Simulation summary

bare Cu(111) surface, surface Cu atom (bonded to 9 Cu, and to 2 C of the adsorbate; 0.1 Å above the adsorbate-free surface's top heavy atom) beside intact adsorbed hexafluoroacetylacetone (enol), adsorbed at an areal density of 1.14/nm²
functional: r²SCAN on r²SCAN+rVV10 geometries
ground-state Bader charge of Cu: 0.11 e
Bader charge on Cu in the core-hole state, including the charge of the hole: 0.60 e